Simulation summary

Ti2NbTl [Cmcm, no. 63], (110) facet by DFT (r2SCAN) (remark: on (110), O next to Ti, H to Nb and Ti) -> Ea(H2O* dissociation, r2SCAN) 0.33 eV, ETS for H2O dissociation in r2SCAN -0.648 eV, E_ads(dissociated H2O, adjacent fragments, r2SCAN) -2.50 eV
Nb2Cr2C3 [C2/m, no. 12], (31-1) facet by DFT (r2SCAN) (remark: on (31−1), O next to Nb, H to Cr and Nb) -> Ea(H2O* dissociation, r2SCAN) 0.61 eV, E_ads(dissociated H2O, adjacent fragments, r2SCAN) -1.48 eV, ETS for H2O dissociation in r2SCAN -0.154 eV
MgCo [Fd-3m], (111) surface by DFT (r2SCAN) (remark: on (111), O next to Mg, H to Co) -> Ea(H2O* dissociation, r2SCAN) 0.38 eV, E_ads(dissociated H2O, adjacent fragments, r2SCAN) -2.58 eV, ETS for H2O dissociation in r2SCAN -0.395 eV
cementite-type Cr3C, (001) facet by DFT (r2SCAN) (remark: on (001), next to Cr) -> Ea(H2O* dissociation, r2SCAN) 0.46 eV, E_ads(dissociated H2O, adjacent fragments, r2SCAN) -2.36 eV, ETS for H2O dissociation in r2SCAN -0.631 eV